Formula; System; Functional; Remark; Result
non-crystalline In–Ga–Zn oxide with [In]:[Ga]:[Zn] = 10:1:1; O atom (bonded to 4 In at 2.08 to 2.40 Å), undefected host, quenched structure no. 4; LAK on r2SCAN geometries; "such values missed their lab check; a learned potential made the glass"; C_Q(¹⁷O) 1.43 MHz
gas-phase dissociative electron attachment e⁻ + Si(allyl)Cl3 → Si(allyl)Cl2⁻ (rearranged) + Cl; -; PBE0-D3(BJ)//ωB97X-D3(BJ); not checked against measurements; thermochemical threshold at 0 K 2.42 eV
gaseous TiCl2(NH3); name: amminedichlorotitanium; ωB97M-V//ωB97X-D3(BJ); "not checked against measurements; a ground state's spin is unsure; spin-contaminated"; "adiabatic electron affinity EA_ad 0.44 eV; VDE of the anion 0.48 eV"
the reaction CF3CHO* → CF3CO* + H* on Rh(211); -; rev-vdW-DF2; -; "TS C···H distance (bond cleavage) 1.56 Å; imaginary frequency of the transition state (magnitude, rigid slab) 662 cm^-1; net QTAIM charge on the adsorbate in the transition state -0.39 e; ΔE_ZPE‡ for the forward reaction -0.12 eV"